DFT results

We ran r²SCAN+U on CsTaW<sub>6</sub>SbO<sub>24</sub>(NO<sub>2</sub>) in P1 and found that its Young's modulus is 165 GPa.
When MgSi2P2Cl2 in R-3m is calculated with r²SCAN+rVV10, the Young's modulus is 54 GPa.